DFT results

| compound | system | functional | remark | threshold defect concentration (lowering the lattice thermal conductivity at 300 K by 10%) [cm⁻³] |
|---|---|---|---|---|
| c-In<sub>2</sub>O<sub>3</sub> | Fe-for-In substitution, S<sub>6</sub> In site, q = 0, 5 unpaired spins | HSE06 (partly with r2SCAN force constants) + T-matrix and Boltzmann transport | the same calculation in r2SCAN missed its lab check; leaves out scattering by the defect's spin or reorientation | 4.7e+20 |